{"formula": "CuAuY2Si2", "sg": "P-6m2", "xc": "GGA-PBEsol", "density of states within about 0.4 eV of the Fermi level [states/eV per atom]": 0.469}
{"formula": "Pb3Sn2Se5S", "sg": "C2/m", "xc": "MS-PBEl", "density of states within about 0.4 eV of the Fermi level [states/eV per atom]": 0.258}
{"formula": "InSrB2O6", "sg": "R-3", "case": "substitutional aluminum on the boron site, 1-in-8 replacement", "xc": "v2-sregTM", "density of states within about 0.4 eV of the Fermi level [states/eV per atom]": 0.472}
{"formula": "Cu2SrO3", "sg": "Pmmn", "case": "substitutional arsenic on the oxygen site (6-fold site), 1-in-24 replacement", "xc": "r²SCAN", "density of states within about 0.4 eV of the Fermi level [states/eV per atom]": 0.300}